* Li₅MnN₄ in No. 115: HSE06 hybrid DFT calculated minimum direct energy gap 1.88 eV
* BiCl3 in P63: HSE06 hybrid DFT calculated minimum direct energy gap 4.46 eV
* BiMgO₂Cl in No. 99: HSE06 hybrid DFT calculated minimum direct energy gap 4.56 eV
* lithium niobate in No. 147: HSE06 hybrid DFT calculated minimum direct energy gap 5.59 eV, mass density 4.24 g/cm^3, energy relative to competing phases 110 meV atom⁻¹; vs experiment: LiNbO3 (R3c): smallest direct gap 4.3 eV (single crystal, 298 K, direct transition), density 4.64 g/cm³ (298 K)
* Li₂VO₂ in No. 164: HSE06 hybrid DFT calculated minimum direct energy gap 3.90 eV, mass density 3.71 g/cm^3
* calcium thiosilicate in No. 227: r2SCANh calculated minimum direct energy gap 1.76 eV, mass density 2.50 g/cm^3, energy relative to competing phases 200 meV atom⁻¹
* CsAgCuF₆ in No. 15: r2SCAN meta-GGA calculated minimum direct energy gap 0.71 eV
* Rb₂HgTe in No. 225: HSE06 hybrid DFT calculated minimum direct energy gap 2.63 eV